Computed values

Cs₃Rb₃H₃BrCl₂ (Cm, #8) | hybrid DFT (HSE06) (remark: doubtful: it includes the strain energy of another functional's geometry) | excess enthalpy over a mechanical mixture of R3m CsRbHCl and R3m CsRbHBr 1.332 meV per atom